DFT results

According to r2SCAN, B2Al3As4Sb (space group Imm2) has an E_f of -0.12 eV/atom. According to PBEsol, HfPdP (space group P-62m) has an E_f of -1.07 eV/atom. According to RPA@r²SCAN, PbHgSe2 (space group P-3m1) has an E_f of -0.31 eV/atom. According to HSE06, AuAgCu6In4 (space group P3m1) (remark: doubtful: it includes the strain energy of another functional's geometry) has an E_f of -0.02 eV/atom. At the LDA level, CuTe5 (space group Cmmm) (remark: doubtful: it includes the strain energy of another functional's geometry) shows an E_f of 0.08 eV/atom. At the LDA level, ordered Fe2Si1.5Ge1.5 (space group C222) (remark: doubtful: it includes the strain energy of another functional's geometry) shows an E_f of -0.42 eV/atom. According to r2SCAN, W3Ta2NbAl2 (space group Pm) has an E_f of -0.15 eV/atom. At the GAM level, Hf4Co2NiPt (space group Pmm2) (remark: doubtful: it includes the strain energy of another functional's geometry) shows an E_f of -0.30 eV/atom. According to SevenNet-0+D3(BJ) (machine-learned potential), As2STe2 (space group P2/m) has an E_f of -0.04 eV/atom. According to GAM, Au2NiSn (space group P4/mmm) has an E_f of -0.06 eV/atom. According to LDA, Ag5Pt2 (space group I4/mmm) (remark: doubtful: it includes the strain energy of another functional's geometry) has an E_f of 0.03 eV/atom. At the PBEsol level, MgGe6 (space group Cmcm) shows an E_f of 0.11 eV/atom. According to PET-OMat-S (machine-learned potential), VTi2SiC4 (space group P3m1) has an E_f of -0.08 eV/atom. At the PET-OMat-S (machine-learned potential) level, Ti4CrCu3 (space group P4/mmm) shows an E_f of -0.06 eV/atom. At the r2SCAN level, Ta3Co2Ga3 (space group P-62m) shows an E_f of -0.18 eV/atom. According to LDA, LaNiO3 (space group Imma) (remark: doubtful: it includes the strain energy of another functional's geometry) has an E_f of -2.53 eV/atom.